DFT results

At the r²SCAN level, VCo<sub>2</sub>Al<sub>3</sub> (P4/mmm) shows a V 3d electron count per atom (filled states) of 4.0, an occupied V 3d band centre relative to E<sub>F</sub> of -1.60 eV, a Co 3d electron count per atom (filled states) of 8.1, an occupied Co 3d band centre relative to E<sub>F</sub> of -1.91 eV, an Al 3p electron count per atom (filled states) of 2.3 and an occupied Al 3p band centre relative to E<sub>F</sub> of -3.99 eV.
According to r²SCAN, YCuGa<sub>4</sub> (Cmcm) has an Y 4d electron count per atom (filled states) of 2.2, an occupied Y 4d band centre relative to E<sub>F</sub> of -2.89 eV, a Cu 3d electron count per atom (filled states) of 9.7, an occupied Cu 3d band centre relative to E<sub>F</sub> of -4.21 eV, a Ga 4s electron count per atom (filled states) of 1.1 and an occupied Ga 4s band centre relative to E<sub>F</sub> of -6.58 eV.
At the r2SCAN+U level, CsUPuO<sub>6</sub> (Imma) shows a Cs 5p electron count per atom (filled states) of 5.9, an occupied Cs 5p band center relative to the valence band maximum of -7.22 eV, a U 6d electron count per atom (filled states) of 1.7, an occupied U 6d band center relative to the valence band maximum of -3.57 eV, a U 5f electron count per atom (filled states) of 2.4 and an occupied U 5f band center relative to the valence band maximum of -2.28 eV.
At the r²SCAN level, YPd<sub>3</sub>Ag<sub>2</sub> (Cmmm) shows an Y 4d electron count per atom (filled states) of 2.0, an occupied Y 4d band centre relative to E<sub>F</sub> of -3.03 eV, a Pd 4d electron count per atom (filled states) of 9.4, an occupied Pd 4d band centre relative to E<sub>F</sub> of -2.69 eV, an Ag 4d electron count per atom (filled states) of 9.8 and an occupied Ag 4d band centre relative to E<sub>F</sub> of -4.77 eV.
At the r²SCAN level, Y<sub>6</sub>AuSe<sub>3</sub>S<sub>2</sub> (C2/m) shows an Y 4d electron count per atom (filled states) of 2.2, an Au 5d electron count per atom (filled states) of 9.4, an occupied Au 5d band centre relative to E<sub>F</sub> of -5.47 eV, a Se 4p electron count per atom (filled states) of 4.6, an occupied Se 4p band centre relative to E<sub>F</sub> of -4.88 eV and a S 3p electron count per atom (filled states) of 4.7.
According to r2SCAN+U, CoW(PO<sub>4</sub>)<sub>2</sub> (P2<sub>1</sub>/m) has an O 2p electron count per atom (filled states) of 5.0 and an occupied O 2p band center relative to the valence band maximum of -4.72 eV.
According to r²SCAN, Ti<sub>5</sub>Sn (P-62m) has a Ti 3d electron count per atom (filled states) of 2.9, an occupied Ti 3d band centre relative to E<sub>F</sub> of -1.34 eV, a Sn 5s electron count per atom (filled states) of 1.4, an occupied Sn 5s band centre relative to E<sub>F</sub> of -8.49 eV, a Sn 5p electron count per atom (filled states) of 3.3 and an occupied Sn 5p band centre relative to E<sub>F</sub> of -3.39 eV.
At the r²SCAN level, Y<sub>2</sub>Ni<sub>4</sub>AuAs<sub>3</sub> (P-4m2) shows an Y 4d electron count per atom (filled states) of 2.2, an occupied Y 4d band centre relative to E<sub>F</sub> of -2.93 eV, a Ni 3d electron count per atom (filled states) of 8.9, an occupied Ni 3d band centre relative to E<sub>F</sub> of -1.95 eV, an Au 5d electron count per atom (filled states) of 9.6 and an occupied Au 5d band centre relative to E<sub>F</sub> of -5.29 eV.
At the r²SCAN level, calcium tetrafluoroborate (Ca(BF<sub>4</sub>)<sub>2</sub>) (C2/m) shows a B 2p electron count per atom (filled states) of 0.8, an occupied B 2p band center relative to the valence band maximum of -4.34 eV, a F 2p electron count per atom (filled states) of 5.6 and an occupied F 2p band center relative to the valence band maximum of -2.03 eV.
At the r²SCAN level, YMn3Ni2 (No. 65) shows an Y 4d electron count per atom (filled states) of 2.3, an occupied Y 4d band centre relative to E<sub>F</sub> of -2.26 eV, a Mn 3d electron count per atom (filled states) of 5.6, an occupied Mn 3d band centre relative to E<sub>F</sub> of -3.19 eV, a Ni 3d electron count per atom (filled states) of 8.9 and an occupied Ni 3d band centre relative to E<sub>F</sub> of -2.03 eV.
At the r2SCAN+rVV10 level, C32H28N6NiO4 (P-1) shows a N 2p electron count per atom (filled states) of 3.1, an occupied N 2p band center relative to the valence band maximum of -5.82 eV, a H 1s electron count per atom (filled states) of 0.7, an occupied H 1s band center relative to the valence band maximum of -6.44 eV, a Ni 3d electron count per atom (filled states) of 8.3 and an occupied Ni 3d band center relative to the valence band maximum of -1.98 eV.
At the r²SCAN level, AgAuSe<sub>2</sub> (P2<sub>1</sub>/c) shows an Ag 4d electron count per atom (filled states) of 9.8, an occupied Ag 4d band centre relative to E<sub>F</sub> of -3.99 eV, an Au 5d electron count per atom (filled states) of 9.3, an occupied Au 5d band centre relative to E<sub>F</sub> of -4.70 eV, a Se 4p electron count per atom (filled states) of 4.6 and an occupied Se 4p band centre relative to E<sub>F</sub> of -3.43 eV.